First-principles data

[MACE-MPA-0 (machine-learned potential)] Rb3K2AgSb2 (space group R-3m), neutral Sb vacancy, 32-atom cell, from the pure elements: formation energy = 2.28 eV
[r2SCAN+D3(BJ)] CsZn4P2As (space group P4/mmm, #123), neutral vacant phosphorus site, 32-site supercell, all Δμ = 0 relative to the elemental phases (remark: doubtful): formation energy = 2.48 eV
[SevenNet-0 (machine-learned potential)] Na2SnF6 (space group P4_2/mnm, #136), neutral native sodium interstitial, 36-site supercell, all Δμ = 0 relative to the elemental phases: formation energy = -1.95 eV
[LDA] Ba2MgAg3Zn4 (space group P-4m2, #115), neutral silver antisite on the zinc site (site 2 of 3), 30-site supercell, all Δμ = 0 relative to the elemental phases (remark: doubtful: it includes the strain energy of another functional's geometry): formation energy = -0.17 eV
[r2SCAN] CoNi3Cu2Al6 (space group Amm2, #38), neutral vacant copper site (14-fold site), 24-site supercell, all Δμ = 0 relative to the elemental phases: formation energy = 0.47 eV
[HSE06] La4Sb3O4 (space group C2, #5), neutral vacant oxygen site (site 2 of 3), 33-site supercell, all Δμ = 0 relative to the elemental phases (remark: doubtful: it includes the strain energy of another functional's geometry): formation energy = 5.68 eV
[r2SCAN] Y6GeP2Se3 (space group P-1, #2), neutral vacant selenium site (site 2 of 2), 36-site supercell, all Δμ = 0 relative to the elemental phases: formation energy = 4.73 eV
[PET-OMat-S (machine-learned potential)] Zr5S8 (space group R-3m, #166), neutral vacant sulfur site (4-fold site), Zr-rich case, periodic cell with 26 atoms: formation energy = 0.96 eV